Calculated properties

formula & space group & system & functional & result \\
\hline
tetragonal silver indium sulfide & - & - & PET-OMAD-S (machine-learned potential) & ΔE$_{f}$ -0.43 eV per atom \\
Y$_{2}$ZnAl$_{3}$ & P3m1 & at the lattice parameters of Y$_{2}$ZnGa$_{3}$ & LDA & N(E) within ~0.2 eV of E$_{F}$ 0.524 states/eV per atom \\
Co2C & Pnnm & -1.2% uniaxial strain along [100] & PBEsol & N(E) within ~0.2 eV of E$_{F}$ 0.900 states/eV per atom; strain energy per atom 0.877 meV per atom; uniaxial stress σ (positive in tension) -2.695 GPa \\
ordered Si$_{0.5}$Sn$_{0.25}$Ge$_{0.25}$ & Cc & - & r2SCAN & frequency of the highest optical mode at Γ in the computed cell 483.1 cm-1; excess enthalpy over a mechanical mixture of C2/c SiGe and C2/c SiSn 9.310 meV per atom \\